Computed values

Task: estimate the DFT (LDA) result for the (010) surface of NpPt in Cmcm (5.1 Å film).
Answer: net moment 2.05 μB per atom